Simulation summary

crystal	space group	case	method	result
RbScS₂	R-3m, #166	-	DFT-PBEsol	theoretical VBM–CBM gap 1.62 eV
GaAl₂P₂As	P3m1, #156	(0001)-plane biaxial strain: +1.5%	hybrid DFT (HSE06)	theoretical Eg (direct) 2.261 eV